DFT results

| crystal | case | theory | remark | defect level (+1/0) above EV of 4H-SiC [eV] |
|---|---|---|---|---|
| Si on C's site near the interface of nitrided SiO2 on the polar faces of 4H-SiC | 3.8 Å into the 4H-SiC from interface 1, the Si face, (0001), of 4H-SiC against nitrided SiO2, at a site bonded to 4 Si | HISS | one site in one model; the same calculation in HSE06 missed its lab check | 0.42 |